{"formula": "LaMnAl4", "sg": "Cmcm", "xc": "r2SCAN", "mean Bader basin volume (La) [Å³]": 22.4, "mean Bader basin volume (Mn) [Å³]": 21.9, "mean Bader basin volume (Al) [Å³]": 18.2}
{"formula": "KIn3I8", "sg": "C2/m, no. 12", "xc": "r2SCAN+rVV10", "band centre from the valence band top (filled shells, I 5p) [eV]": -1.66}